First-principles data

crystal  symmetry  system  method  remark  result
YMoN3  P2_1/m  -  r2SCAN meta-GGA  without LO-TO splitting  highest zone-center phonon frequency 953 cm-1
CaB6 (calcium boride)  Pm-3m  free holes  HSE06+SOC  -  Seebeck coefficient at 900 K (doping 1e+18 per cm³) 25 μV/K; Seebeck coefficient at 900 K (doping 1e+19 per cm³) 186 μV/K; Seebeck coefficient at 900 K (doping 1e+20 per cm³) 241 μV/K; Seebeck coefficient at 900 K (doping 1e+21 per cm³) 98 μV/K